Calculations on an aluminum dopant on a hafnium site in ferroelectric orthorhombic hafnium oxide (charge 0, spin 1/2, about C1 symmetry, nucleus: Hf with 7 O at 2.04 to 2.27 Å, 3.69 Å from the atom with the most spin) with HSE06 (remark: a lower, rearranged state exists; the electron may be partly the host's own) yield a net spin on the atom (in its Voronoi cell) of -0.001 electrons and a net d spin on the atom (in its PAW sphere) of -0.001 electrons.

Calculations on polar o-Hf$_{0.5}$Zr$_{0.5}$O$_{2}$ co-doped on the cation sublattice with La (12.5%) and Nb (12.5%) (fully relaxed, one Hf$_{12}$Zr$_{12}$La$_{4}$Nb$_{4}$O$_{64}$ special quasirandom structure (SQS), single-domain, x_1 along the long axis and x_3 along P, with P referenced to fluorite) with r2SCAN+rVV10 (remark: not checked against measurements; linear only in small strains) yield an elastic constant C11 of 219 GPa, an elastic constant C22 of 340 GPa, an elastic constant C33 of 279 GPa, an elastic constant C23 of 102 GPa, an elastic constant C13 of 41 GPa and an elastic constant C12 of 89 GPa.

With optB88-vdW//r2SCAN+rVV10, we obtain for the reaction Mo(NtBu)2(NMe2)2 → Mo(NtBu)(NMe2)2* + NtBu* (Mo(NtBu)2(NMe2)2 = bis(tert-butylimido)bis(dimethylamido)molybdenum) at a full inhibitor layer of acetic acid (bound by AcOH → C2H3O* + O* + ½ H2; 3.9 per nm²) on bare Mo(110) (1.54 nm² cell) (remark: not checked against measurements; an unconfirmed saddle; the inhibitors move aside, over an unknown barrier) a transition-state energy (relative to the separated reactants) of 0.46 eV, an activation barrier (from the adsorbed state) of 1.68 eV and a shift of the transition-state energy by the inhibitor (inhibited less uninhibited surface, each at its best site) of 4.68 eV.

With RPBE on rescaled rev-vdW-DF2 geometries, we obtain for inward diffusion of N at the Si-terminated ZrSi2(021) surface (axes c < a < b, 1.6 N atoms/nm², from its most stable site on the surface to that up to 2.58 Å deep) (remark: not checked against measurements) an overall barrier (without zero-point energy) of 1.40 eV.

Calculations on an In atom (with a share of the trapped electrons; neighbours O at 2.13, 2.20, 2.29 and 2.33 Å; nearest metal Zn at 2.66 Å; 1.62 Å from the defect) at an O vacancy (charge 0; the missing O was bonded to 1 In, 2 Ga and 1 Zn; nearest metals In at 1.6 Å, Zn at 2.0 Å, Ga at 2.3 Å, Ga at 2.5 Å and Ga at 2.8 Å) in amorphous InGaZnO$_{4}$ with r2SCAN (remark: not checked against measurements; a learned potential made the glass; with the core hole its sign may differ) yield an initial-state In 1s binding-energy shift (relative to its element's mean in the defect-free film) of 0.05 eV and an initial-state In 1s binding-energy shift (relative to the same atom without the defect) of 0.30 eV.

With LAK on r2SCAN geometries, we obtain for an O atom (bonded to 2 In and 1 Ga; 2.81 Å from the defect) at an O vacancy (charge +2; the missing O was bonded to 1 In, 1 Ga and 2 Zn; nearest metals Zn at 2.6 Å, Zn at 2.9 Å, Ga at 3.1 Å, In at 3.1 Å and In at 3.4 Å) in In-Ga-Zn oxide (amorphous, 3:1:2 metal atomic ratio) (remark: such values missed their lab check; a learned potential made the glass; includes a lasting rearrangement of the glass) a quadrupole coupling C_Q of ¹⁷O of 3.73 MHz.

Calculations on the reaction OH* + iPrOH → OiPr* + H2O (iPrOH = isopropanol) on a-SiO$_{2}$ slab with 4.1 surface OH per nm² (1.45 nm² periodic slab, gas held at 10 Pa) with transition-state theory on optB88-vdW//r2SCAN+rVV10 (remark: r2SCAN+rVV10 missed its lab check on sticking probabilities; one patch of a glass that a learned potential made; the slab has a lower form) yield a Arrhenius activation energy of the reaction from the adsorbed state (250 °C) of 1.40 eV, a log10 of the rate constant of the reaction from the adsorbed state in s⁻¹ (250 °C) of -1.9, a log10 of the reverse rate constant in s⁻¹ (250 °C) of 5.2 and a log10 of the reaction probability per collision (250 °C) of -8.4.

Calculations on a surface Ru atom (bonded to H and 9 Ru, and to 2 B of the adsorbate; level with the adsorbate-free surface's top heavy atom) beside reacted B2H6 (split into B2H5 (on Ru) and H (on Ru)) on clean Ru(0001) surface (at a coverage of 0.99/nm²) with RPBE ΔSCF on r2SCAN+rVV10 geometries (remark: its lab check passed, but had no case like this; other products may be lower) yield a core-level Ru 3d5/2 binding energy (from the Fermi level, calibrated to one measured line) of 279.85 eV and a core-level Ru 3d5/2 binding-energy shift (relative to the substrate's own line) of -0.14 eV.

With harmonic transition-state theory on rev-vdW-DF2, we obtain for the loss of one H atom from adsorbed CH$_{3}$CH(CH$_{3}$)NCCH$_{3}$ to the Al/Ni-terminated NiAl(110) surface, leaving CH$_{3}$CH(CH$_{3}$)NCCH$_{2}$* and H* (remark: this method missed its lab check on barriers) a log10 of the forward rate constant in s⁻¹ (200 °C) of 1.8, a log10 of the forward rate constant in s⁻¹ (300 °C) of 3.5, a log10 of the forward rate constant in s⁻¹ (400 °C) of 4.8 and a log10 of the backward rate constant in s⁻¹ (300 °C, per site at unit coverages) of 6.0.

With rev-vdW-DF2, we obtain for an ordered monolayer of the thiol C18H38S (R-SH → RS* + H*, R = octadecyl, H* on a surface anion) on bare rutile SnO2(110) (2.33 molecules per square nanometre, with 1 in the computational cell) (remark: this kind of calculation missed its lab check; sensitive to the slab's thickness; such tilts were far too large) a tilt of the tails from the surface normal of 66 degrees.

Calculations on Si dopant on the Hf site at the 180° (010) domain wall in orthorhombic Pca2_1 HfO$_{2}$ (defect of charge 0 at (0, 0, 0) in paraelectric parent coordinates, one per 53 Å² of Pbca-like wall, tetragonal pattern inverted, polar layers unshifted) with r2SCAN on r2SCAN+rVV10 geometries (remark: not checked against measurements) yield a binding energy to the wall (positive if they attract) of 0.009 eV and a size of its energy difference between the two domains of 0.001 eV.

Calculations on O solute at the Σ9(114)[1-10] STGB in fcc Cu (area per solute atom of 1.08 nm²) with r2SCAN (remark: not checked against measurements) yield a free-surface segregation energy from an interstitial site in bulk Cu (negative if bound) (solute at its most stable site on either fracture surface) of -2.13 eV.

Calculations on Rh thermal ALD on Rh(111) with Rh(CH$_{2}$CHCH$_{2}$)$_{3}$ as the precursor and O$_{2}$ as the co-reactant (doses: 10 Pa for 2 s then 100 Pa for 10 s, with 5 s purges) with a mean-field microkinetic model on rev-vdW-DF2 (worse than guessing on published processes) (remark: this model missed its lab check; depends on steps whose barriers are unknown; the model has no sink for the precursor's carbon, so any that stays limits growth; self-limited growth) yield a net Rh growth per cycle (200 °C) of 1.5 atoms/nm², a net Rh growth per cycle (300 °C) of 1.6 atoms/nm² and a net Rh growth per cycle (400 °C) of 1.8 atoms/nm².

With ωB97M-V/C-PCM//B3LYP-D4 with no outer waters, we obtain for the reaction of [Sn(H$_{2}$O)$_{5}$]²⁺ with SO$_{4}$²⁻ in water to give [Sn(SO$_{4}$)(H$_{2}$O)$_{3}$] and 2 H$_{2}$O (ligand, in any protonation state: sulfate) (remark: the same calculation in ωB97M-V/SMD missed its lab check) a log10 of the binding constant at 25 °C of 22.3.

Calculations on C on B's site in BN in F-43m (neutral, 1 unpaired electron, 1e20 defects/cm³) with PBEsol (partly with r2SCAN force constants) + T-matrix and Boltzmann transport (remark: the same calculation in r2SCAN missed its lab check; leaves out scattering by the defect's spin or reorientation) yield a mean phonon-defect scattering rate from the force-constant change alone (3 THz) of 0.040 ns⁻¹, a mean phonon-defect scattering rate from the force-constant change alone (4 THz) of 0.13 ns⁻¹, a mean phonon-defect scattering rate from the force-constant change alone (6 THz) of 0.74 ns⁻¹, a mean phonon-defect scattering rate from the force-constant change alone (8 THz) of 2.8 ns⁻¹, a mean phonon-defect scattering rate from the force-constant change alone (12 THz) of 25 ns⁻¹ and a mean phonon-defect scattering rate from the force-constant change alone (16 THz) of 53 ns⁻¹.

Calculations on the Cr–Xe pair (neutral atoms, isolated) (lowest of the calculated electronic states) with scalar-relativistic r2SCAN yield a highest occupied orbital energy (0.3 Å apart) of -6.19 eV, a highest occupied orbital energy (0.35 Å apart) of -5.08 eV, a highest occupied orbital energy (0.4 Å apart) of -5.46 eV, a highest occupied orbital energy (0.45 Å apart) of -5.09 eV, a highest occupied orbital energy (0.5 Å apart) of -4.00 eV and a highest occupied orbital energy (0.6 Å apart) of -4.08 eV.

Calculations on the model's 10 Si atoms bonded to four O in the amorphous Al2SiO5 in a stack of Al2SiO5 on GaN(0001) with PBEsol on HSE06 geometries (remark: atoms' shifts narrowly missed their lab check; one small model of the interface; the frozen core made Si's shifts 12% too large in test molecules) yield a mean initial-state Si 2p binding-energy shift (relative to the mean line inside the amorphous Al2SiO5) of -0.02 eV, a lowest initial-state Si 2p binding-energy shift (relative to the mean line inside the amorphous Al2SiO5) of -0.86 eV and a highest initial-state Si 2p binding-energy shift (relative to the mean line inside the amorphous Al2SiO5) of 0.48 eV.

Calculations on a Zn atom (bonded to 4 O; 3.78 Å from the defect) at interstitial H (charge -1; as H on metal; nearest metals Zn at 1.7 Å, Zn at 1.7 Å, Zn at 2.6 Å, Zn at 2.6 Å and Zn at 2.7 Å) in amorphous ternary oxide containing indium and zinc in a mole ratio of 1 to 3 with HSE06 on r2SCAN geometries (remark: such values missed their lab check; a learned potential made the glass; usually not the lowest form at this charge) yield a quadrupole coupling C_Q of ⁶⁷Zn of 16.0 MHz.

Calculations on a regular Si-Si bond with added H near the interface of SiO2 on Si(001) (0.2 Å into the a-SiO$_{2}$ from interface 2) with r2SCAN (remark: one site in one model; the passivant doesn't stay bonded at the defect; not checked against measurements) yield a binding energy (positive if bound) relative to a free H atom (Fermi level at the CBM of Si) of 1.49 eV.

Calculations on the aqueous reaction H3PO4 + [Si(OH)3(OAl(OH)3)]⁻ → [P(O)(OH)2(OAl(OH)3)]⁻ + Si(OH)4 (1 M in pure H2O, no dissociation, no explicit solvent waters) with LC-ωPBE-D3(BJ)/SMD//B3LYP-D4 (remark: checked against only a few measurements) yield a Gibbs energy of reaction at 25 °C of -35.2 kJ/mol.

With PBE0-D3(BJ), we obtain for the gas-phase reaction GaH2(OiPr) → GaH3 + Me2CO (remark: not checked against measurements; the saddle lies below the separated products) an activation enthalpy at 298 K (one step) of 104.5 kJ/mol and an activation entropy at 298 K and 1 bar (one step) of -10 J/(mol K).

With rev-vdW-DF2, we obtain for the elementary step N$_{2}$H$_{4}$* → 2NH$_{2}$* on the Ir(211) surface (remark: this method missed its lab check) an activation barrier from the adsorbed reactant of 0.19 eV and an energy of the transition state relative to the gas-phase reactant of -1.89 eV.

Calculations on N on O's site in amorphous Ga2O3 (at an O site originally bonded to Ga at 1.82 Å, Ga at 1.91 Å, Ga at 1.95 Å) with DD-PBE0 (remark: a learned potential made the glass; not checked against measurements, and a related check on crystals missed; one site in one model) yield a reaction energy of filling the O vacancy (negative if favourable) (from ½N2, charge 0 when empty and -1 when filled, Fermi level at the conduction band minimum) of -0.85 eV and a reaction energy of filling the O vacancy (negative if favourable) (from ½N2, charge +2 when empty and -1 when filled, Fermi level at the conduction band minimum) of -2.93 eV.

With r2SCAN, we obtain for a Ga atom (bonded to 4 O; to 5 O without the defect; 2.87 Å from the defect) at an O vacancy holding one H (charge +1; as H on metal; the missing O was bonded to 2 In and 1 Ga; nearest metals In at 2.0 Å, In at 2.2 Å, Ga at 2.9 Å, In at 3.3 Å and In at 3.9 Å) in In-Ga-Zn oxide (amorphous, 4:1:1 metal atomic ratio) (remark: not checked against measurements; a learned potential made the glass; includes a lasting rearrangement of the glass; without the cell's charged background, about 0.2 eV higher per unit of positive charge; with the core hole its sign may differ) an initial-state Ga 1s binding-energy shift (relative to its element's mean in the defect-free film) of 0.30 eV and an initial-state Ga 1s binding-energy shift (relative to the same atom without the defect) of 0.47 eV.